formula	space group	theory	conduction-band effective mass along a [m_e]	electron effective mass along c [m_e]	electron effective mass m_e* along the b direction [m_e]
KBiCd₂F₈ (potassium bismuth cadmium fluoride)	Pmmm	r2SCAN	0.64	0.74	2.1